{"formula": "Hf4Fe4Ge7", "sg": "I4/mmm", "xc": "r2SCAN", "G [GPa]": 90, "modulus of elasticity [GPa]": 223}
{"formula": "LiSrP", "sg": "P63/mmc", "xc": "r2SCAN", "G [GPa]": 40, "modulus of elasticity [GPa]": 93}